One impact of a neutral 50 eV Ar atom on Cl/Si(100)-(2×1) (two Cl per dimer, one on each atom) (incident at 55° from the normal, on a line that passes 0.91 Å from Cl 1.9 Å above the top and 1.65 Å from Si 1.2 Å below the top, slab at 0 K, at the moment of the greatest force on the projectile) was studied in PBEsol on r²SCAN geometries (remark: not checked against measurements; one trajectory, not a mean), where its potential energy relative to the slab at rest and the projectile at infinity equals 16.12 eV. One impact of a neutral 35 eV Ar atom on non-crystalline SiO2 with Si-CH3 groups at 4.1 per nm² (incident along the normal, on a line that passes 0.98 Å from H 1.2 Å above the top and 1.54 Å from H 1.4 Å above the top, slab at 0 K, at the moment of the greatest force on the projectile) was studied in r²SCAN+rVV10 on r²SCAN geometries (remark: not checked against measurements; one trajectory, not a mean; a learned potential made the glass), where its potential energy relative to the slab at rest and the projectile at infinity equals 10.75 eV. One impact of a neutral 25 eV N atom on adsorbate-free monoclinic HfO2(-111) (incident along the normal, aimed at a point 0.1 Å from the highest Hf atom, on a line that passes 1.69 Å from O at the top and 0.10 Å from Hf 0.9 Å below the top, slab at 0 K, at the moment of the greatest force on the projectile) was studied in PBEsol on r²SCAN geometries (remark: not checked against measurements; one trajectory, not a mean), where its potential energy relative to the slab at rest and the projectile at infinity equals 21.86 eV. One impact of a neutral 25 eV Cl atom on reconstructed, unterminated β-Si3N4(0001) slab (incident along the normal, on a line that passes 1.78 Å from N 0.8 Å below the top and 0.46 Å from Si 1.9 Å below the top, slab at 0 K, at the moment of the greatest force on the projectile) was studied in PBEsol on r²SCAN geometries (remark: not checked against measurements; one trajectory, not a mean), where its potential energy relative to the slab at rest and the projectile at infinity equals 12.87 eV.